First-principles data

Task: estimate the HSE result for Fe substituting for Ni (site 1 of 2) in La4Ni3O8 (space group I4/mmm) (1 in 6).
Answer: density of states within about 0.4 eV of the Fermi level 0.043 states/eV per atom, spin polarisation near the Fermi level 86.03 %, net spin moment of the cell 8 μB and largest spin moment on one atom 3.490 μB